First-principles data

BiSn$_4$ (space group R$\bar{3}$m), 119Sn nuclear gamma resonance (NGR) spectrum | r2SCAN+rVV10 | average isomer shift relative to CaSnO$_3$ or SnO$_2$: 2.97 mm/s